{"formula": "bixbyite diindium trioxide", "sg": "Ia-3", "case": "point defect Ni(In), S6-symmetric In site, charge -1, 2 unpaired electrons", "xc": "DFT-PBEsol", "Ni-O bond length (6 nearest O atoms) [Å]": 2.11, "k_stretch(Ni–O) for the 6 nearest O atoms [eV/Å²]": 0.9}
{"formula": "beta-gallium sesquioxide", "sg": "C2/m", "case": "point defect Ni(i), charge +2, 2 unpaired electrons", "xc": "DFT-PBEsol", "distance between Ni and its 6th closest O neighbour [Å]": 2.25, "Ni–O stretching force constant for the 6th nearest O atom [eV/Å²]": 0.0, "nearest-neighbor Ni–Ga distance [Å]": 2.34, "Ni–Ga stretching force constant for the nearest Ga atom [eV/Å²]": 7.6, "interatomic distance r_Ni–Ga (2nd nearest Ga) [Å]": 2.49, "Ni–Ga stretching force constant for the 2nd nearest Ga atom [eV/Å²]": 4.7}